DFT results

r2SCAN molecular dynamics gives one impact of a neutral 5 eV Cl atom on fluorinated monoclinic HfO2(-111), with 18.3 F per nm² (incident along the normal, aimed at a point 0.1 Å from the highest Hf atom, on a line that passes 0.54 Å from F 1.8 Å above the top and 0.10 Å from Hf at the top, slab at 0 K) (remark: not checked against measurements; one trajectory, not a mean) a number of the slab's bonds left broken of 0.00.

r2SCAN molecular dynamics predicts that one impact of a neutral 25 eV Ar atom on low-quartz SiO2(0001) with 9.7 geminal silanols per square nanometre, in which 6.3 OH per square nanometre have been exchanged for F (incident along the normal, aimed at a point 0.1 Å from the highest Si atom, on a line that passes 1.10 Å from F 0.1 Å above the top and 1.50 Å from O 0.4 Å below the top, slab at 0 K) (remark: not checked against measurements; one trajectory, not a mean) has a number of the slab's bonds left broken of 0.00.